Simulation summary

Task: estimate the TASK result for V_O near the Al2O3/InAs(001) interface (In-terminated InAs) (0.4 Å into the amorphous Al2O3 from interface 1, the upper cation-terminated (001) face of InAs against Al2O3) (remark: one site in one model; a metastable level in HSE06; the same calculation in HSE06 missed its lab check).
Answer: ε(+1/0) − E_VBM, InAs 0.40 eV